Computed values

| crystal | symmetry | theory | remark | result |
|---|---|---|---|---|
| Sr3Ta2O8 | R-3m, no. 166 | mBEEF | - | median energy of the optical transitions 9.562 eV |
| Ag3PO4 | R3c | HSE | doubtful | median energy of the optical transitions 10.62 eV |
| KNaCdPbS4 | C2, no. 5 | TASK | - | median energy of the optical transitions 6.618 eV |
| fluorite CaF2 | - | HSE | - | median energy of the optical transitions 15.64 eV |
| tetragonal PbTiO3 | - | TASK | - | median energy of the optical transitions 7.737 eV |
| Sr2Sc2Ag2Te3Se3 | Amm2, no. 38 | r2SCANh | - | median energy of the optical transitions 4.867 eV |
| Ag2Al2SSe3 | C2, no. 5 | r²SCAN | - | median energy of the optical transitions 6.081 eV |
| triclinic CaGe2O5 | - | HSE | - | median energy of the optical transitions 11.67 eV |
| Sb4SiSe7S | R3m | HSE | - | median energy of the optical transitions 4.006 eV; energy of mixing from Sb4SiSe8 and Sb4SiS8 in the F-43m structure -4.442 meV/atom |
| Ag4B4TeSSe6 | P1, no. 1 | GW (G0W0 from PBE) | - | median energy of the optical transitions 5.457 eV |
| Ba3AsPS8 | P3m1, no. 156 | SG4 | - | median energy of the optical transitions 5.899 eV |
| CsAsF4 | C2, no. 5 | r²SCAN | - | median energy of the optical transitions 12.53 eV |
| AgScO2 | C2/m, no. 12 | BEEF-vdW | - | median energy of the optical transitions 5.358 eV |
| CsHg2TlSe4 | I222 | CAM-B3LYP | - | median energy of the optical transitions 7.978 eV |
| PtSbAs | P213, no. 198 | HSE | - | median energy of the optical transitions 2.596 eV |
| IrP2 | P21/c | HSE | - | median energy of the optical transitions 5.411 eV |
| LaBiO4 | C2/c, no. 15 | r²SCAN | - | median energy of the optical transitions 7.048 eV |
| CaH4O2Br2 | C2/m, no. 12 | r2SCAN0 | - | median energy of the optical transitions 11.30 eV |
| Bi3SbO2S4 | Cm, no. 8 | HSE | - | median energy of the optical transitions 4.428 eV |
| GaAl4As2Sb3 | Cm, no. 8 | M05-2X | - | median energy of the optical transitions 6.525 eV |
| Si2As2O | Cmc21, no. 36 | TM | - | median energy of the optical transitions 4.419 eV |
| Ca3SbBr3 | Pm-3m | mBEEF | - | median energy of the optical transitions 5.878 eV |
| ZrMo2O8 | C2/m, no. 12 | evGW0@r2SCAN | - | median energy of the optical transitions 8.643 eV |
| ZnSbI | P21/m, no. 11 | PBE0 | - | median energy of the optical transitions 5.281 eV |